First-principles data

Calculations on α-quartz SiO2 (space group P3121) with AM05 yield a total-energy difference E − E_P6222 of -16.03 meV/atom.